DFT results

## initially bare rutile SnO2(110), after replacing 3.1 O per nm² by S, reaction O(surface) + H2S(g) → S(surface) + H2O(g), 1.29 nm² cell
RPA@PBEsol//r²SCAN+rVV10 results
remark: not checked against measurements; sensitive to the slab's thickness
cumulative average reaction energy up to this coverage, starting from zero: -0.52 eV

## HfF4(100) with one added HfF4 unit, reaction Hf* + 4 F* + 2 CH3OH(g) → HfF2(OCH3)2(g) + 2 HF(g) at the added Hf atom (originally bonded to 6 F), 1.52 nm² cell
RPBE//r²SCAN+rVV10 results
remark: r2SCAN+rVV10 missed its lab check on which materials etch
ΔE_rxn per atom removed (overall reaction): 0.79 eV

## the first intermediate in the aqueous cleavage of the Si-O bond of Si(OH)F2-OH by H2PO4⁻, 3 further explicit waters, etchant at 1 mol/L, associative path; at this point: adduct
ωB97M-V/SMD//B3LYP-D4 results
Wiberg bond order (WBO) of the silicon–oxygen bond to the leaving group: 0.67
IAO partial charge of the central Si: 1.96 e
IAO partial charge of the leaving oxygen atom: -0.88 e

## the transition state in the aqueous oxidation of the Si-Ge bond of SiH3-GeH3 (a cluster model of SiGe) by H2SO5, 3 further explicit waters, etchant at 1 mol/L, its parts already together, one-step oxidation; at this point: Si-O forms, Ge-O forms, Si-Ge breaks, O-O breaks and 2 H transfers
B3LYP-D4/C-PCM results
length of the Si–Ge bond to the leaving group: 2.489 Å
modulus of the imaginary frequency ω_i: 549 cm-1
forming Si–O bond distance: 1.879 Å
angle between the forming bond and the leaving-group bond: 74 °

## β-Si3N4(0001) with 6.0 NH2 and 6.0 NH per nm², reaction N-H* + LaCp3 → N-La(C5H5)2* + CpH (first ligand exchange), 1.50 nm² cell
transition-state theory on HSE06-D3(BJ)//r²SCAN+rVV10 with a ωB97M-V cluster correction results
remark: r2SCAN+rVV10 missed its lab check on barriers; the products lie above the transition state
log_10 k(100 °C) for barrier crossing by the adsorbed reactant (k in s⁻¹): -8.1
log_10 k(200 °C) for barrier crossing by the adsorbed reactant (k in s⁻¹): -3.4
log_10 k(300 °C) for barrier crossing by the adsorbed reactant (k in s⁻¹): -0.4
log_10 k(400 °C) for barrier crossing by the adsorbed reactant (k in s⁻¹): 1.7

## second intermediate of Ti–O bond scission in Ti(OH)F₂–OTi(OH)₃ (TiO₂ cluster model) by aqueous F⁻, 3 further explicit waters, etchant at 1 mol/L, a path on which the metal first binds the new group; at this point: with the bond whole and a new group other than water on the metal
ωB97M-V/SMD//B3LYP-D4 results
Wiberg bond order (WBO) of the titanium–oxygen bond to the leaving group: 0.44
IAO partial charge of the central Ti: 1.51 e
IAO partial charge of the leaving oxygen atom: -0.82 e

## the aqueous cleavage of the Si-O bond of Si(OH)3-OSi(CH3)3 (a cluster model of a silylated oxide or low-k film) by HF2⁻, 3 further explicit waters, etchant at 1 mol/L, associative path
ωB97M-V/SMD//B3LYP-D4 results
remark: this method missed its lab check
Gibbs energy of activation at 25 °C taken as the largest increase from the reactants or any preceding minimum: 83.4 kJ mol⁻¹
log₁₀(k_TST/s⁻¹) per bond (25 °C, [etchant] = 1 M): -1.8
decimal logarithm of the second-order Eyring rate coefficient per bond in dm³ mol⁻¹ s⁻¹ at 25 °C and infinite dilution: -1.8

## zinc-blende InP [F-43m], P on In's site next to interstitial H, charge +1, C3v symmetry, local vibrational mode: the highest of 9 found about its light atoms, mainly a stretch of P-H
DFT (r2SCAN) results
remark: further local modes may be missing
harmonic frequency shift on replacing the defect's hydrogen with deuterium: -660.5 cm-1
harmonic isotopic frequency ratio ω_H/ω_D (D substituted for the H atom of the defect): 1.394